Computed values

Q: What does r2SCAN give for a solute O atom at the [1$\bar{1}$0] symmetric tilt CSL boundary Σ27(115) in fcc Cu (area per solute atom of 1.00 nm²) (remark: only its sign was checked against measurements)?
A: The ΔW$_{sep}$ per solute atom (Rice-Wang), as-cleaved solute site, negative for embrittlement is -1.22 eV and the work of separation with solute minus that without, per area (solute not moved to another surface site after cleavage) is -0.20 J m⁻².

Q: What does r2SCAN give for Ta at the (20$\bar{2}$1)[1$\bar{2}$10] symmetric tilt grain boundary of hcp Ru (area per solute atom of 0.72 nm²) (remark: only its sign was checked against measurements; the host has moments that may be an artifact)?
A: The free-surface minus interface segregation energy per solute atom (Rice-Wang, negative = embrittling), with the most stable site on either fracture surface is 0.08 eV and the ΔW$_{sep}$ (solute at its lowest-energy fracture-surface site) is 0.02 J m⁻².

Q: What does r2SCAN give for Sn at the Σ7 (321)[$\bar{1}$11] symmetric tilt grain boundary in bcc Mo (area per solute atom of 0.93 nm²) (remark: only its sign was checked against measurements)?
A: The free-surface minus interface segregation energy per solute atom (Rice-Wang, negative = embrittling), with the most stable site on either fracture surface is -1.88 eV and the ΔW$_{sep}$ (solute at its lowest-energy fracture-surface site) is -0.32 J m⁻².